orthorhombic La4Pt2CuAg5 (space group Fmm2); BEEF-vdW (remark: doubtful: the cell and its end members may not have kept one structure); formation energy referenced to the Pmm2 phases of La2PtCu3 and La2PtAg3 16.68 meV atom⁻¹
orthorhombic La4Pt2Cu3Ag3 (space group Fmm2); r2SCAN+rVV10 (remark: doubtful: the cell and its end members may not have kept one structure); formation energy referenced to the Pmm2 phases of La2PtCu3 and La2PtAg3 17.99 meV atom⁻¹